Calculated properties

Crystal	System	Theory	Remark	¹⁷O NMR quadrupolar coupling parameter C_Q [MHz]	η (EFG)
amorphous InGaZnO4 generated with a cooling rate of 270 K/ps	O atom (bonded to 2 In, 1 Ga and 1 Zn at 1.83 to 2.27 Å), quenched, defect-free, sample ID 6	r²SCAN	such values missed their lab check; a learned potential made the glass	-1.54	0.85